Calculated properties

a-Al2O3 on (-201)-oriented β-Ga2O3, Ga atom (bonded to 4 O at 1.81 to 1.95 Å; 2.4 Å from the defect's centre; 4.0 Å into the β-Ga2O3 from the interface) at interstitial H (charge +1; 4.0 Å into the β-Ga2O3 from the interface) in a stack
functional: HSE06 ΔSCF
remark: atoms' shifts narrowly missed their lab check; one small model of the interface; the glass has partly ordered
Ga 2p CLS vs. the mean Ga 2p line in pristine β-Ga2O3: 0.67 eV

MgZnO2, Pmc2₁ phase, with 12.5% of Mg replaced by Si (2.6 × 10^21 cm^-3), ordered alloy, neutral dopants in a periodic supercell, undoped r2SCAN lattice parameters, without SOC
functional: LAK on r2SCAN geometries
remark: not checked against measurements
ΔE_VBM (doped minus undoped, host cores aligned): -0.186 eV
band-unfolding weight of the VBM state: 80 %
Si contribution to the valence band maximum: 0.2 %
dopant-induced CB edge shift (host-core reference): -0.335 eV
unfolded weight at the conduction band edge Ec: 94 %
proportion of the CBM wavefunction residing on Si: 2.3 %

the reaction Ti(CH3)Cl* → TiCl* + CH3* on Si/Ti-terminated Ti5Si3(0001)
functional: harmonic transition-state theory on optB88-vdW//rev-vdW-DF2
remark: the same calculation in rev-vdW-DF2 missed its lab check on barriers; the program warned about an electronic state
log10 k_fwd (s⁻¹) at 200 °C: 6.5
log10 k_fwd (s⁻¹) at 300 °C: 7.5
log10 k_fwd (s⁻¹) at 400 °C: 8.3
common logarithm of the rate constant of the back reaction in s⁻¹ per site, at 300 °C and unit coverages: 3.6

zinc at the Σ9 (114)[1-10] symmetric tilt grain boundary in fcc copper, 1 solute atom per 1.08 nm²
functional: r2SCAN meta-GGA
remark: only its sign was checked against measurements
Rice-Wang strengthening energy per solute atom (positive = strengthening, negative = embrittling), solute left at its as-cleaved site: -0.14 eV
solute-induced change in work of separation, without solute migration to a more stable surface site: -0.02 J/m^2

a-InGaZnO (In:Ga:Zn = 1:4:1), O atom (bonded to 2 Ga and 1 Zn; to 3 Ga and 1 Zn without the defect; 3.08 Å from the defect) at interstitial H (charge -1; as a hydroxyl; nearest metals Ga at 2.2 Å, Ga at 2.7 Å, Ga at 2.7 Å, Ga at 2.8 Å and In at 3.0 Å)
functional: LAK on r2SCAN geometries
remark: such values missed their lab check; a learned potential made the glass; metals trap two of the electrons, and in HSE06 such forms are almost never as stable as charge +1; includes a lasting rearrangement of the glass
¹⁷O quadrupole coupling constant (C_Q): -3.04 MHz

3C-GaP, vacancy on the P sublattice, overall spin moment 1 μB when the defect charge is 0, 0 μB when it is -1
functional: DD-r2SCAN
remark: one charge is never the lowest (negative U); one vibration describes it poorly; such barriers missed their lab check, and real ones can be far lower
classical barrier to electron trapping by the defect in charge state 0, from configuration-coordinate curves: 0.46 eV
activation barrier for capture of an electron at charge 0, Marcus model: 0.12 eV
ΔEb for h⁺ capture (Marcus), initial charge state -1: 0.07 eV

a single Mg adatom on 4H-SiC(0001), with one H on each top Si atom
functional: rev-vdW-DF2
remark: the same calculation in r2SCAN+rVV10 missed its lab check on barriers; a barrier under about 0.01 eV isn't resolved
adatom migration barrier for hopping in the most favorable direction: 0.007 eV

Au(100) surface carrying 11.9 adsorbed sulfur atoms per nm², with no termination before adsorption, surface area of 1.34 nm² per cell
functional: r2SCAN+rVV10
remark: a rebuilt layer, which a real surface needn't reach; this method missed its lab check on level shifts
work function Φ: 6.01 eV
Φ(modified) − Φ(unmodified): 0.89 eV

shorted thin-film capacitor of wurtzite-structured Ga0.67Sc0.33N(0001) with Ir-terminated IrAl(001) as top and bottom electrodes, 8 cation planes thick, ordered alloy with zigzag chains of the rarer cation, CsCl-type IrAl strained to fit the film, abrupt single-domain model, at the interface that the polarization points away from
functional: r2SCAN+rVV10
remark: not checked against measurements
areal density of contacts between scandium in the film and iridium in the electrode: 11.7 per nm²
shortest contact distance between film Sc and electrode Ir atoms: 2.74 Å
average Sc–Ir contact length (Sc in the film, Ir in the electrode): 3.19 Å

a single Sb adatom on Si(100)-(2×1), with one H on each dimer atom
functional: HSE06//r2SCAN+rVV10
remark: the same calculation in r2SCAN+rVV10 missed its lab check on barriers
adatom migration barrier for hopping in the most favorable direction: 1.946 eV
ΔE_hop, second easiest direction: 2.016 eV

AlAs (F-43m) with Ge on 3.12% of the As sites (6.8×10²⁰ cm⁻³), periodic array of neutral dopants, at the undoped r2SCAN lattice, no spin-orbit coupling
functional: LAK on r2SCAN geometries
remark: not checked against measurements
proportion of the CBM wavefunction residing on Ge: 1.0 %
difference in conduction band edge energy between spin channels (minority minus majority): 0.000 eV

dangling bond on an N atom bonded to two Si and one Ga, near Si3N4/polar-Al0.25Ga0.75N interfaces, 1.4 Å into the amorphous Si3N4 from interface 1, the metal face, (0001), of Al0.25Ga0.75N against Si3N4, total charge 0, reaction: N-H + H′2 → N-H′ + HH′
functional: r2SCAN+rVV10
remark: one path at one site in one model; not checked against measurements
ΔE_rxn: 0.00 eV

amorphous ternary oxide containing gallium and zinc in a mole ratio of 5 to 1, O atom (bonded to 3 Ga; 3.36 Å from the defect) at interstitial H (charge -1; as a hydroxyl; nearest metals Ga at 2.4 Å, Ga at 2.6 Å, Zn at 2.7 Å, Ga at 3.0 Å and Ga at 3.2 Å)
functional: r2SCAN meta-GGA
remark: such values missed their lab check; a learned potential made the glass; metals trap two of the electrons; includes a lasting rearrangement of the glass
¹⁷O quadrupole coupling constant (C_Q): 5.07 MHz
quadrupolar asymmetry: 0.56

cubic Y2O3 in Ia-3, vacancy of Y next to interstitial H, charge -2, C1 symmetry, atom: the defect's H, with 1 O as neighbours
functional: r2SCAN meta-GGA
largest wavenumber from the one-atom partial Hessian (rest of the lattice frozen): 3472 1/cm
single-atom vibrational frequency along the axis of intermediate stiffness with all other atoms frozen: 804 1/cm
ν̃_E (softest axis, all other atoms fixed): 599 1/cm

surface reaction MoCl5_ads → MoCl4_ads + Cl_ads on Mo(321) with 7.2 × 10¹⁴ cm⁻² of preadsorbed CO, in-plane cell area 1.11 nm²
functional: rev-vdW-DF2
remark: this method missed its lab check on clean surfaces' barriers; the layer rearranges into a higher form than its reference, and a lower one may exist; any barrier to entering the layer is left out
apparent activation barrier, referenced to the gas-phase reactant: -4.25 eV

RuAl bicrystal (CsCl structure type) with Ru atoms replaced by Mn at its Σ9 (221)[1-10] symmetric tilt boundary, 1.25 solute atoms/nm²
functional: r2SCAN meta-GGA
remark: not checked against measurements
segregation energy relative to the equivalent site in bulk RuAl (negative if bound), most stable site: -0.35 eV

OH-terminated α-cristobalite SiO2(101) with 4.9 single Si-OH groups per nm², band of the bend of SiH bonded to two N and O (the higher in wavenumber of 2 such; one mode per cell) at the reacting site after the step Hf-O-H* + SiH(NMe2)3 → Hf-O-SiH(NMe2)2* + HNMe2 (earlier: HfCl4 binds at O-H and loses Cl as HCl, then H2O replaces the grafted group's Cl with OH, releasing HCl (three times)), in-plane cell area of 1.6 nm²
functional: r2SCAN+rVV10
remark: not checked against measurements; the product may have lower forms
absolute IR intensity A per cell (E-field perpendicular to the surface): 22 km/mol

Cl-passivated Ge(001)-(2×1), neutral Te atom on Ge's site, A = 1.28 nm² per surface cell
functional: HSE06-D3(BJ)//r2SCAN+rVV10
remark: r2SCAN+rVV10 missed its lab check; its electronic state is in doubt
ΔE_seg (ninth layer to top layer, Cl of that site removed as ½ Cl2), negative if favourable: -0.33 eV

N replacing O, plus added H, near the interface of an amorphous Al2O3 layer on amorphous InGaZnO4, at a depth of 6.5 Å in amorphous InGaZnO4 from interface 1
functional: r2SCAN meta-GGA
remark: one site in one model; shallow levels aren't counted; the passivant doesn't stay bonded at the defect; includes a wider rearrangement of the stack; a more oxidized form may be more stable; its depth differs with its charge
stable charge state q at EF = EV (amorphous InGaZnO4): 6 e
stable charge state with the Fermi level at the conduction band minimum of a-InGaZnO4: 0.00 e

amorphous In-Ga oxide (In:Ga = 2:1), O atom (neighbours In at 2.09 Å (which has 6 O), In at 2.17 Å (6 O), In at 2.22 Å (6 O)), defect-free, quenched sample 8, 1 eV broadening, energy scale calibrated to ZnO's measured peak
functional: LAK with a full core hole on r2SCAN geometries
remark: such values missed their lab check; a learned potential made the glass
O K-edge absorption onset at a cross section of 0.25 Mb: 530.49 eV
centre of gravity of the oxygen K-edge X-ray absorption spectrum over 528–548 eV: 538.10 eV
location of the 1st of 3 maxima in the O K-edge absorption cross-section: 532.1 eV
hν at the 2nd of 3 O K-edge absorption maxima: 537.0 eV
O K-edge absorption peak energy (3rd of 3 peaks): 544.2 eV

diamond-cubic Ge in Fd-3m, Bi on Ge's site next to Sn on Ge's site, at the measured lattice, charge +1, atom: Bi with 3 Ge at 2.67 to 2.68 Å and 1 Sn at 2.81 Å, part of the defect
functional: HSE06 ΔSCF on r2SCAN geometries
remark: such values missed their lab check, which had only other elements; one k-point can split like atoms by about 0.3 eV; the frozen core may make Bi's shifts too large
Bi 4f core-level shift with respect to Bi_Ge in the +1 charge state: -0.09 eV

Al3Sc in Pm-3m, free-standing 2.15 nm diameter [111] nanowire, 151 atoms per repeat, as Al113Sc38, 300 K, current along the wire
functional: PBEsol on rescaled r2SCAN geometries
remark: not checked against measurements; the k-mesh may miscount a channel
ballistic conductance Gb: 8.56 G₀
ballistic conductance normalised to cross-sectional area: 0.183 ×10¹⁵ S/m²
ballistic conductance per area normalized to the bulk value: 0.334
electrical conductivity normalized to the bulk value for the same constant relaxation time: 0.0796

F-terminated Si0.5Ge0.5(100)-(2×1) surface with one F per dimer atom, etch step F(g) → F (on its neighbour Si), with none of the surface's bonds parted, though Ge-Si is stretched to 3.0 Å (the first reaction of F• near the Si-Si back bond of (*GeF)(*Si)2SiF), near the site: one Si atom starts bonded to Si at 2.35, Ge at 2.39, Ge at 2.40, Ge at 2.40 Å, 1.22 nm² cell
functional: rev-vdW-DF2//r2SCAN+rVV10
remark: not checked against measurements; its electronic state is in doubt; one random arrangement of the alloy
energy of the product relative to the separated reactants: -3.97 eV

a free-standing (001) film of 6 cation layers cut from monoclinic (P21/c) HfO2, 2×1 cell, bare, doped with 2 Sm for Hf and 1 O vacancy per 53 Å² cell, dopants in the second cation layer
functional: r2SCAN+rVV10
remark: not checked against measurements; includes a move of the O vacancy to the surface
dopant-induced mean bond-vector change of cation layer 1 (layers counted from the face near the dopants): 0.72 Å
dopant-induced mean bond-vector change of cation layer 2 (layers counted from the face near the dopants): 0.33 Å
dopant-induced mean bond-vector change of cation layer 3 (layers counted from the face near the dopants): 0.15 Å
dopant-induced mean bond-vector change of cation layer 4 (layers counted from the face near the dopants): 0.07 Å
dopant-induced mean bond-vector change of cation layer 5 (layers counted from the face near the dopants): 0.04 Å
dopant-induced mean bond-vector change of cation layer 6 (layers counted from the face near the dopants): 0.03 Å

the reaction Si3H8* → SiH3SiH2SiH2* + H* on Ni/Si-terminated NiSi(111) precovered with 1.3 iPr-amd per nm², 1.54 nm² cell, iPr-amd: N,N'-diisopropylacetamidinate
functional: harmonic transition-state theory on rev-vdW-DF2
remark: this method missed its lab check on clean surfaces' barriers; an adsorbed state may be short-lived; only a state on top of the layer, and a chemisorbed one may have been missed; it may split as it lands; getting through the layer probably has a higher barrier
log10 k_fwd (s⁻¹) at 200 °C: 11.6
log10 k_fwd (s⁻¹) at 300 °C: 11.6
log10 k_fwd (s⁻¹) at 400 °C: 11.6

solid Ba(C11H21N2)2 (C11H21N2 has SMILES CC(=CC(C)=NC(C)C)[N-]C(C)C), molecular crystal, SG C2/c, 2 f.u./primitive cell, hypothetical packing modeled on the Sr analog
functional: rev-vdW-DF2
remark: this method missed its lab check on differences between like compounds; probably too high, as the crystal has no thermal expansion or disorder; a very soft mode may overstate the entropy and pressure
sublimation entropy ΔS_sub at 298 K and 1 bar: 284 J/(mol K)

amorphous ternary oxide containing gallium and zinc in a mole ratio of 2 to 1, O atom (bonded to 2 Ga and 1 Zn; 3.08 Å from the defect) at an O vacancy (charge +2; the missing O was bonded to 2 Ga and 1 Zn; nearest metals Ga at 2.3 Å, Ga at 2.5 Å, Ga at 2.6 Å, Zn at 3.1 Å and Ga at 3.4 Å)
functional: r2SCAN meta-GGA
remark: not checked against measurements; a learned potential made the glass; without the cell's charged background, about 0.2 eV higher per unit of positive charge; with the core hole its sign may differ
O 1s binding energy shift without final-state effects, relative to the O average in the defect-free film: 0.21 eV
O 1s binding energy shift without final-state effects, relative to the same atom in the absence of the defect: 0.11 eV

Y3Al5O12 garnet, substitutional Cr impurity at the Y site
functional: HSE06 hybrid DFT
remark: this method missed its lab check
minimum stable charge state: -1 e

a-InGaZnO (In:Ga:Zn = 10:1:1), In atom (bonded to 4 O; 3.30 Å from the defect) at interstitial H (charge -1; as H on metal; nearest metals In at 1.9 Å, In at 2.1 Å, Ga at 2.3 Å, Ga at 2.6 Å and In at 2.8 Å)
functional: HSE06 on r2SCAN geometries
remark: such values missed their lab check, which had only other elements; a learned potential made the glass; usually not the lowest form at this charge
¹¹⁵In nuclear quadrupole coupling constant (C_Q): -272 MHz

elementary step IrO(cod)(ads) → IrO(ads) + cod(ads) on Ir(100), cod: 1,5-cyclooctadiene
functional: harmonic transition-state theory on optB88-vdW//rev-vdW-DF2
remark: the same calculation in rev-vdW-DF2 missed its lab check on barriers; further bonds break past the saddle
log10 k_fwd (s⁻¹) at 200 °C: -10.0
log10 k_fwd (s⁻¹) at 300 °C: -5.8
log10 k_fwd (s⁻¹) at 400 °C: -2.8
common logarithm of the rate constant of the back reaction in s⁻¹ per site, at 300 °C and unit coverages: -13.4

cyclo[C(CH2CH3)(SiH3)CHCHCHCH]* → cyclo[C(CH2CH3)(SiH2)CHCHCHCH]* + H* on Co/Si-terminated CoSi2(110)
functional: rev-vdW-DF2
remark: the barrier may be too low, as DFT didn't follow the whole path; it probably has a faster way to split
r(Si···H) of the scissile bond in the transition structure: 1.68 Å
modulus of the imaginary harmonic frequency of the transition structure on a rigid slab: 97 1/cm
total net Bader charge of the adsorbed species in the TS geometry: -1.21 e
zero-point energy correction to the forward activation energy: 0.03 eV

W in Pm-3n, Sb diffusing by the vacancy mechanism, on the W sublattice, in a pair with one W vacancy
functional: optB86b-vdW on r2SCAN geometries
remark: the same calculation in r2SCAN missed its lab check on differences between solutes
Q with thermal equilibrium vacancies: 5.88 eV
activation energy of diffusion at a fixed vacancy concentration: 2.28 eV